Calculated properties

compound & space group & method & formation energy per atom [eV atom⁻¹] & experimental value \\
\hline
Hf6SnBi & Pm-3 & DFT (r2SCAN) & -0.1 & - \\
Tl2AgSbSe4 & C2 & r2SCAN+rVV10 & -0.3 & - \\
C5H4N4O & P21/c & r2SCAN+rVV10 & 0.1 & - \\
Sr3Au2Zn3 & Cmcm & DFT (r2SCAN) & -0.5 & - \\
Pd15PtCu4 & P4/mmm & DFT (r2SCAN) & 0.0 & - \\
PaHBr2 & P63/mmc & r2SCAN+rVV10 & -1.3 & - \\
AgTe2F9 & P-1 & DFT (r2SCAN) & -2.1 & - \\
CaAu2F8 & P4/mcc & DFT (r2SCAN) & -2.1 & - \\
Y2TiPt3Al4 & P-4m2 & DFT (r2SCAN) & -1.0 & - \\
BaGaBi2 & C2/c & r2SCAN+rVV10 & -0.6 & - \\
LaPd2Sn & Pnma & DFT (r2SCAN) & -0.9 & - \\
Cs2RbLaF6 & P21/c & DFT (r2SCAN) & -3.5 & - \\
Fr2AgSbI6 & Fm-3m & r2SCAN+rVV10 & -0.9 & - \\
CrPd2Au & P4/mmm & DFT (r2SCAN) & -0.2 & - \\
SrCaPCl & P3m1 & r2SCAN+rVV10 & -1.9 & - \\
Ca2YAgAu2In3 & Amm2 & DFT (r2SCAN) & -0.7 & - \\
Ba2NiPt4Sn3 & P-4m2 & DFT (r2SCAN) & -0.7 & - \\
Rb2Al2Si3O10 & Fdd2 & DFT (r2SCAN) & -3.0 & - \\
MnPd6Pt5 & Cmmm & DFT (r2SCAN) & -0.2 & - \\
HfRuPdGa & I-4m2 & DFT (r2SCAN) & -0.7 & - \\
Tl6Ge2O7 & P-3 & DFT (r2SCAN) & -1.2 & - \\
Na3NpF8 & I4/mmm & r2SCAN+U & -3.3 & formation enthalpy = -3714 kJ/mol, or -3.2078 eV/atom (298.15 K, derived from reaction data) \\
La2In3Sn & Pmm2 & DFT (r2SCAN) & -0.7 & - \\
Cu6Se2S & C2/m & DFT (r2SCAN) & -0.1 & - \\